DFT results

[Boltzmann equation in r2SCAN] Al4Si3O12 (Pmma): share of the lattice thermal conductivity that is tunnelling between modes at 300 K by the Boltzmann equation in r2SCAN = 4.39 %, ratio of the best direction's lattice thermal conductivity to the worst's at 300 K by the Boltzmann equation in r2SCAN = 1.91, lattice thermal conductivity in r2SCAN at 300 K in the worst direction = 15.8 W/(m K), mean width of the phonons, as a share of their frequency, at 300 K by the Boltzmann equation in r2SCAN = 0.80 %, mean lattice thermal conductivity at 300 K by the Boltzmann equation in r2SCAN = 20.80 W/(m K)
[Boltzmann equation in r2SCAN+U] TiPt2O6 (P42/mnm, no. 136), temperature: 300: mean lattice thermal conductivity in r2SCAN+U at 300 K = 29.9 W/(m K), lattice thermal conductivity in its worst direction at 300 K by the Boltzmann equation in r2SCAN+U = 26.62 W/(m K), ratio of the best direction's lattice thermal conductivity to the worst's at 300 K by the Boltzmann equation in r2SCAN+U = 1.37, mean width of the phonons, as a share of their frequency, at 300 K by the Boltzmann equation in r2SCAN+U = 0.78 %, share of the lattice thermal conductivity that is tunnelling between modes at 300 K by the Boltzmann equation in r2SCAN+U = 1.18 %
[r2SCAN0] AlLaF6 (R-3m, no. 166): formation energy = -4.29 eV/atom
[Meep, on r2SCAN] Bi6YS4 (R-3m, no. 166): wire-grid extinction ratio at 365 nm = 39.8 dB, wire-grid transmittance at 365 nm = 63 %
[HSE06, on the structure from r2SCAN+rVV10, of the electrons alone, at long wavelengths] TlI2 (P21/c): birefringence in HSE06 = 0.711, refractive index in HSE06 = 2.572
[HSEsol] ordered Mg0.5Hg0.5S (R-3m, no. 166): electronic permittivity = 5.18, lowest optical vibration at Γ = 86 cm⁻¹, highest vibration at Γ, with the longitudinal shift = 435 cm⁻¹
[DFT-r2SCAN] Pb2In5Ca (P4/mmm, no. 123): formation energy = -0.17 eV/atom
[r2SCAN, of the electrons alone, at long wavelengths] TaTiBaRbO6 (P63/mmc, no. 194): birefringence = 0.090, refractive index = 2.215